Simulation summary

Crystal; Symmetry; Theory; Remark; Formation energy per atom [eV/atom]
TaCl3Br; C2/m; rev-vdW-DF2; -; -1.41
trigonal BaIrSbO6; P312; vdW-DF-cx; doubtful: it includes the strain energy of another functional's geometry; -1.67
monoclinic BaBiO3; C2/m; MACE-MPA-0 (machine-learned potential); -; -1.98
SiTe; Cmc21; r2SCAN+D3(BJ); -; -0.02
trigonal Hf10Ga6N; P-31m; HSE06; doubtful: it includes the strain energy of another functional's geometry; -0.70
orthorhombic ScGe2; Cmcm; HSE06; doubtful: it includes the strain energy of another functional's geometry; -0.59
orthorhombic RbAgZnS2; Cmme; PET-MAD-S 1.6 (machine-learned potential); -; -0.92
tetragonal Ca6Cu2N4SO; I4/mmm; MACE-MPA-0 (machine-learned potential); -; -1.09
Li6NCl3; P-3m1; HSE06; -; -1.33
TiTa2Ru6Al3; P-3m1; HSE06; -; -1.01
ZrPtPd4; F-43m; PBEsol; -; -0.43
monoclinic MgTl2SiTe2Se2; C2; r2SCAN; -; -0.63
tetragonal CrFeCo2; I-4m2; PBEsol; doubtful; 0.02
monoclinic V2Se3; C2/m; r2SCAN+D3(BJ); -; -0.81
tetragonal Ag2CdI4; I-42m; r2SCAN; -; -0.63
orthorhombic ordered Sr2Al0.5Ga2.5; Amm2; AM05; doubtful: it includes the strain energy of another functional's geometry; -0.39
monoclinic Ta5NbC3Se6; Cm; HSE06+D3(BJ); -; -0.94
rhombohedral Bi2PoSe2; R3m; r2SCAN+rVV10; doubtful: it includes the strain energy of another functional's geometry; -0.36
orthorhombic Mg2ZnO3; Cmc2_1; revTPSS; doubtful: it includes the strain energy of another functional's geometry; -2.24
tetragonal NbMoN; P4/nmm; HSE06; doubtful: it includes the strain energy of another functional's geometry; -0.86
cubic Ba2ZnSeO6; Fm-3m; r2SCAN; -; -1.98
rhombohedral HNiOCl; R3m; PBEsol; -; -0.79
monoclinic CaZnAs; C2/m; LDA; doubtful: it includes the strain energy of another functional's geometry; -0.79
monoclinic SnPt2STe5; Cm; r2SCAN+D3(BJ); -; -0.31